First-principles data

The (031) surface of Cs12Ag5BiCuV5Te24 [P1] was studied in r2SCAN+rVV10, where its E_surf equals 0.21 J m⁻². the (1 0 0) NaLiCa2Lu2Si2O8F4 surface [P21, no. 4] was studied in r²SCAN, where its ionization energy equals 6.30 eV. Within r²SCAN, the (010) surface of NaAgGa2O4 [Pc] is found to have an E_surf of 0.99 J m⁻². Within r²SCAN, La2Tm3Ru2 [P-1] is found to have a formation energy from the elements of -0.37 eV atom⁻¹. Within r²SCAN, sodium hexafluoroniobate [R-3, no. 148] is found to have a magnetization M of 0.00 Bohr magnetons per atom. Sc5Ag2Sb [I4/mcm, no. 140] was studied in r2SCAN+rVV10, where its average volume per atom equals 21.7 Å3/atom. Within HSE, Ba3In(BO3)3 [R-3] is found to have an average volume per atom of 13.9 Å3/atom. Within r²SCAN, MoGaAl [Cmcm, no. 63] is found to have an average volume per atom of 15.1 Å3/atom.